Within r2SCAN, a (131)-oriented Ti2NbAl3 surface in Cmmm is found to have an E_surf of 1.91 J m-2.
a (111)-oriented Sc3InO6 surface in Ia-3 (slab: large) was studied in the study of adsorption in HSE06 (starting from r2SCAN's structures), where its Ead of O using HSE06 equals 2.95 eV.